Q: What does DFT-LDA give for Si-substituted ZnO in the zinc blende structure, 2.08% of cation sites, charge-balanced by empty cation sites (2.08% of cation sites) (stress-free, one quasi-random Zn46SiO48 cell) (remark: not checked against measurements)?
A: The relative energy with respect to the wurtzite phase is 15.0 meV per formula unit.

Task: estimate the r2SCAN meta-GGA result for strontium and tin co-doped zinc blende AlN, 25 at.% Sr and 25 at.% Sn on the cation sublattice (stress-free, one quasi-random Al24Sr12Sn12N48 cell) (remark: not checked against measurements).
Answer: relative energy with respect to the wurtzite phase 96.0 meV per formula unit

Task: estimate the HSE06 on r²SCAN+rVV10 geometries result for rock salt AlN with Ga on 8.33% of the cation sites and Lu on 8.33% of the cation sites (stress-free, one quasi-random Al40Ga4Lu4N48 cell) (remark: the same calculation in r2SCAN+rVV10 missed its lab check).
Answer: relative energy with respect to the wurtzite phase 358.5 meV per formula unit

Task: estimate the DFT-LDA result for beryllium and titanium co-doped AlN, hexagonal BN-like polymorph with planarity enforced, 16.7% and 16.7% of cation sites respectively (stress-free, one quasi-random Al32Be8Ti8N48 cell) (remark: not checked against measurements).
Answer: relative energy with respect to the wurtzite phase 98.8 meV per formula unit

Q: What does DFT-LDA give for cubic zinc-blende ZnS with 8.33% of the cations substituted by Cd (stress-free, one quasi-random Zn44Cd4S48 cell) (remark: not checked against measurements)?
A: The relative energy with respect to the wurtzite phase is -6.6 meV per formula unit.

Task: estimate the DFT-LDA result for zinc and tin co-doped zinc blende GaN, 12.5 at.% Zn and 12.5 at.% Sn on the cation sublattice (stress-free, one quasi-random Ga36Zn6Sn6N48 cell) (remark: not checked against measurements).
Answer: relative energy with respect to the wurtzite phase -15.2 meV per formula unit

Q: What does HSE06 on r²SCAN+rVV10 geometries give for beryllium and titanium co-doped zinc blende AlN, 4.17 at.% Be and 4.17 at.% Ti on the cation sublattice (stress-free, one quasi-random Al44Be2Ti2N48 cell) (remark: not checked against measurements)?
A: The relative energy with respect to the wurtzite phase is 61.9 meV per formula unit.

Q: What does HSE06 on r²SCAN+rVV10 geometries give for zinc and tin co-doped zinc blende AlN, 12.5 at.% Zn and 12.5 at.% Sn on the cation sublattice (stress-free, one quasi-random Al36Zn6Sn6N48 cell) (remark: not checked against measurements)?
A: The relative energy with respect to the wurtzite phase is 5.0 meV per formula unit.

Task: estimate the DFT (PBEsol) result for calcium and germanium co-doped GaN, hexagonal BN-like polymorph with planarity enforced, 12.5% and 12.5% of cation sites respectively (stress-free, one quasi-random Ga36Ca6Ge6N48 cell) (remark: not checked against measurements).
Answer: relative energy with respect to the wurtzite phase 370.4 meV per formula unit

Task: estimate the r2SCAN meta-GGA result for zinc blende Zn0.67Mg0.33O with Ce on 4.17% of the cation sites and compensating vacancies on 4.17% of the cation sites (stress-free, one quasi-random Zn28Mg16Ce2O48 cell) (remark: not checked against measurements).
Answer: relative energy with respect to the wurtzite phase 26.9 meV per formula unit

Task: estimate the r²SCAN+rVV10 result for NaCl-type GaN with 25% Zn and 8.33% Mo substitution on the cation sublattice (stress-free, one quasi-random Ga32Zn12Mo4N48 cell) (remark: this method missed its lab check; an electronic state is unsure; a structure has almost no gap, so the k-mesh may be too coarse).
Answer: relative energy with respect to the wurtzite phase 618.7 meV per formula unit

Q: What does DFT (PBEsol) give for zinc and zirconium co-doped zinc blende Al0.75Sc0.25N, 8.33 at.% Zn and 8.33 at.% Zr on the cation sublattice (stress-free, one quasi-random Al28Sc12Zr4Zn4N48 cell) (remark: not checked against measurements)?
A: The relative energy with respect to the wurtzite phase is 96.0 meV per formula unit.

Q: What does HSE06 on r²SCAN+rVV10 geometries give for B3 (zinc blende) Al0.67Sc0.33N substitutionally doped with 8.33 cation% Zn and 8.33 anion% O (stress-free, one quasi-random Al28Sc16Zn4N44O4 cell) (remark: not checked against measurements)?
A: The relative energy with respect to the wurtzite phase is 109.3 meV per formula unit.